## Al(CH$_{3}$CH(CH$_{2}$)CH$_{3}$)2(acac)* on Al–Sc-terminated Al$_{3}$Sc(111), acac: acetylacetonate
rev-vdW-DF2 results
ΔE$_{ZPE}$,ads: -0.06 eV
net adsorbate charge (Bader partitioning of the electron density): -1.75 e
Δφ on adsorption at 2.03 nm² per adsorbate: -0.54 eV
highest harmonic vibrational frequency of the adsorbate: 3063 cm⁻¹

## CH$_{3}$CH(CH$_{3}$)CH$_{2}$CH(CH$_{3}$)CH$_{3}$/Ru(0001) adsorption system
rev-vdW-DF2 results
ΔE$_{ZPE}$,ads: -0.08 eV
net adsorbate charge (Bader partitioning of the electron density): 0.00 e
Δφ on adsorption at 1.02 nm² per adsorbate: -0.82 eV
highest harmonic vibrational frequency of the adsorbate: 3043 cm⁻¹